DFT results

Calculations on a Bi atom occupying a S lattice site (site 2 of 2) in BaSrS2O6 (No. 6) (25% Bi substitution) with RPBE (remark: doubtful) yield a total magnetic moment per cell of 0.331 μB and a maximum atom-resolved spin moment of 0.039 μB.
With PBE, we obtain for the (100) surface of Sn2SSe (Pmn21) (4.1 Å film) an E_vac − E_CBM of 4.0 eV.